Computed values

Within PBEsol-1/2, NaP2S6Sm (P2_1/c) (at the r²SCAN equilibrium geometry) (remark: 4f levels left out) is found to have a calculated Eg^dir of 3.59 eV.
Experimentally, UB4 (P4/mbm) has a = 7.075, c = 3.979 Å (UB4 type, X-ray diffraction). Within r2SCAN+D3, UB4 (P4/mbm) is found to have an a-axis lattice constant of 7.065 Å and a c-axis length of 3.990 Å.